First-principles data

crystal  symmetry  case  theory  remark  formation energy per atom [eV per atom]
Ti4Fe2PdPtSb4  I-4  -  BEEF-vdW  doubtful: it includes the strain energy of another functional's geometry  -0.54
MoWNi8  P2/m  -  r2SCAN  -  0.19
Ir2RhAl8  Immm  -  r²SCAN+SOC  doubtful: it includes the strain energy of another functional's geometry  -0.69
Hf8FeCoZn2  I4/mmm  -  HSE06  -  -0.15
CaFAt  P4/nmm  -  LDA  doubtful: it includes the strain energy of another functional's geometry  -2.92
MgZr3Co2  P4/mmm  -  LDA  doubtful: it includes the strain energy of another functional's geometry  -0.18
Ba3Pt4Sn4  I-43m  -  HSE06  -  -0.85
GeSb2SeTe3  Pm  sheet, 1 layer  rev-vdW-DF2  -  -0.09
MgCd2Te3  Cc  -  rMS-RPBEl  doubtful: it includes the strain energy of another functional's geometry  -0.61
Ag2CdSnTeS2Se  Cm  -  PBEsol  -  -0.27
CdMg3Zn2O6  Cm  -  r2SCAN  -  -2.20
Mg2BN2Br  C2/c  -  LDA  -  -1.31